r2SCAN+rVV10 run on (010)-oriented β-Ga2O3 with a hydroxylated surface, 5.8 terminal and 5.8 bridge-bonded OH per nm², reaction O-SnBr3* + H2O → O-SnBr2(OH)* + HBr (co-reactant's ligand exchange; following O-H* + SnBr4 → O-SnBr3* + HBr; the grafted Sn is bonded to one O and two OH of the surface), 1.37 nm² surface cell (remark: the saddle covers only part of the step) finished: net Bader charge of the reacting Sn atom at the saddle point = 2.30 e, net Bader charge of the reacting Br atom at the saddle point = -0.68 e, net Bader charge of the reacting O atom at the saddle point = -1.20 e, net Bader charge of the reacting H atom at the saddle point = 0.62 e